Calculated properties

Compound & Space group & Theory & ħω_p (intraband, unscreened) [eV] & Minimum Drude plasma frequency over polarization directions [eV] & ħω of the lowest plasmon [eV] & Solar absorptance αs (opaque) [%] & T_lum (film thickness 10 nm) [%] & Spectral extent of optical hyperbolicity [eV] \\
\hline
InTe2 & Cmcm & r²SCAN+rVV10 & 3.30 & 1.46 & 14.78 & 51 & 21 & 0.26 \\